Simulation summary

A Cl atom (bonded to In of the surface) of reacted HCl (split into Cl (on In) and H (on As)) on bare In0.5Ga0.5As(110) (coverage 0.69 per nm²) was studied in HSE06 ΔSCF on r²SCAN+rVV10 geometries (remark: not checked against measurements; the alloy is an ordered stand-in; other products may be lower), where its Cl 2p3/2 core-electron binding energy shift (ΔCEBE) relative to Cl bound to H in an isolated HCl molecule equals -5.09 eV. A substitutional Rh impurity at the Ti site in rutile (TiO2) (charge +1, spin 1, about Cs symmetry, nucleus: Ti with 6 O at 1.92 to 2.04 Å, 2.99 Å from the atom with the most spin, mean of 2 alike) was studied in HSE06, where its N↑ − N↓ in the atom's Voronoi cell equals -0.008 electrons, its net p-electron spin within the atom's projector augmented-wave sphere equals -0.001 electrons and its d-orbital spin population in the atom's PAW sphere equals -0.007 electrons.